Calculations on Cu-doped ZnTe (F-43m, 6.25% of Zn sites substituted, 1.1×10²¹ cm⁻³) (periodic array of neutral dopants, at the undoped r2SCAN+rVV10 lattice, no spin-orbit coupling) with LAK on r²SCAN geometries (remark: not checked against measurements) yield a Fermi level below the valence band edge of 0.197 eV and a Fermi level below the conduction band edge of 2.178 eV.
With ωB97X-D3(BJ), we obtain for the transition state of the gas-phase reaction Ru(C2H5)Cp(CO)2 + SiH(OSiH3)3 → RuH(C2H5)(CO)2 + Si(OSiH3)3(cyclo[CHCHCHCHCH]) (singlet path; second reactant: a molecular model of a hydride; surface modeled: silica) a Si-C distance (forming bond) of 1.93 Å and a Si-C Mayer bond order (forming bond) of 0.89.